Simulation summary

formula & system & theory & remark & result \\
\hline
near-interface C_O plus F in an a-SiO$_{2}$/a-InGaZnO$_{4}$ stack & a-InGaZnO$_{4}$ side of interface 1, d = 5.4 Å & HSE06 hybrid DFT & one site in one model; includes a wider rearrangement of the stack; a lower state of another sort isn't counted; an unsure charge correction; not checked against measurements & passivation reaction energy (negative if exothermic) exchanging atoms with F2 molecules (Fermi level at mid-gap of amorphous InGaZnO4) -3.91 eV; passivation reaction energy (negative if exothermic) from HF, releasing 1/2 H2 (Fermi level at mid-gap of amorphous InGaZnO4) -1.01 eV \\
Si(001)/SiO$_{2}$ interface, model 2 & Si dangling bond (backed by three Si, a centre of the Pb family) with added F near the interface, at a depth of 1.1 Å in the Si from interface 1 & r2SCAN meta-GGA & one site in one model; the site was built around H, so may be tight; a lower structure may be missing; not checked against measurements & passivation reaction energy (negative if exothermic) exchanging atoms with F2 molecules (Fermi level at mid-gap of Si) -4.74 eV; passivation reaction energy (negative if exothermic) from HF, releasing 1/2 H2 (Fermi level at mid-gap of Si) -1.92 eV \\
N vacancy with added F near the interface of SiO$_{2}$ on the polar faces of GaN & N-face GaN(000$\bar{1}$)/SiO$_{2}$, interface no. 2, 5.9 Å on the GaN side & HISS & one site in one model; not checked against measurements & passivation reaction energy (negative if exothermic) exchanging atoms with F2 molecules (Fermi level at mid-gap of GaN) -4.58 eV; passivation reaction energy (negative if exothermic) from HF, releasing 1/2 H2 (Fermi level at mid-gap of GaN) -1.54 eV \\
O-vacancy–F complex near the interface of Al-doped HfO$_{2}$/SiO$_{2}$ on Si(001) & 0.5 Å into the amorphous SiO2 from interface 2, the first interface of SiO2 with HfO2 & r2SCAN meta-GGA & one site in one model; the passivant doesn't stay bonded at the defect; not checked against measurements & passivation reaction energy (negative if exothermic) exchanging atoms with F2 molecules (Fermi level at mid-gap of Si) -4.61 eV; passivation reaction energy (negative if exothermic) from HF, releasing 1/2 H2 (Fermi level at mid-gap of Si) -1.79 eV \\